Calculated properties

At the r²SCAN+rVV10 level, a surface Al atom (bonded to 6 Ru and 3 Al, and to C and Mo of the adsorbate; 0.1 Å below the adsorbate-free surface's top heavy atom) beside reacted Mo(CO)6 (split into C5MoO5 (on Al and Ru) and CO (on Al and Ru)) on bare RuAl (110) substrate (1.00 nm⁻² coverage) (remark: other products may be lower) shows a shortest Al–Ru bond length of 2.48 angstrom, a maximum bond distance r_max(Al–Ru) of 2.66 angstrom, a minimum bond distance r_min(Al–Al) of 2.89 angstrom, a d_max(Al–Al) of 2.92 angstrom, a substrate–adsorbate bond distance d(Al–C) of 2.22 angstrom and a substrate–adsorbate bond distance d(Al–Mo) of 2.75 angstrom.